Calculated properties

Compound, Symmetry, Case, Method, Remark, Result
lutetium-doped tetragonal HfO2 (space group P42/nmc) with Lu on 6.25% of its cation sites and compensating vacancies on 1.56% of its O sites, -, "lattice-matched to the polar phase's (111) plane under +2% biaxial strain, own minimum-energy orientation, cation disorder from a single Hf30Lu2O63 SQS", r2SCAN meta-GGA, "the same calculation in r2SCAN+rVV10 missed its lab check; the tetragonal cell is distorted, and is tetragonal only on average", energy relative to the polar Pca21 film 19.3 meV per formula unit
OOH(ads) on Ru(0001) with an initial EtCp coverage of 1.9 per nm², -, surface cell area 1.59 nm², rev-vdW-DF2, "this method missed its lab check on clean surfaces; an adsorbed state may be short-lived; a bond is so stretched that an adsorbate may be little more than its pieces; includes a transfer of charge that depends on the cell, and is probably overstated; the clean surface's cell may differ in width", change in adsorption energy from the clean surface (positive if weaker) 0.03 eV
"uncovered, distorted (100) face of TaN in its cubic phase", -, "C atom (bonded to H and 3 F) of intact adsorbed CHF3, θ = 0.65 nm⁻²", PBEsol ΔSCF on r2SCAN+rVV10 geometries, "its lab check passed, but had no case like this; the thin slab distorts; the surface is metastable, as it has a lower form; the slab is probably too thin, so it may be 0.4 eV off", "core-level C 1s binding energy (from the Fermi level, calibrated to one measured line) 292.59 eV"
α-Al2O3, R-3c, "N on O's site next to Zr on Al's site, charge +1, spin 1/2, about C1 symmetry, nucleus: Zr with 5 O at 1.97 to 2.17 Å and 1 N at 2.18 Å, part of the defect, 2.18 Å from the atom with the most spin", DD-PBE0 on HSE06 geometries, -, quadrupole coupling eQVzz/h of ⁹¹Zr -39.2 MHz; net spin on the atom (in its Voronoi cell) 0.016 electrons